Calculated properties

In3As2Sb [I-4m2]
functional: LDA
atomic volume: 29 Å³ per atom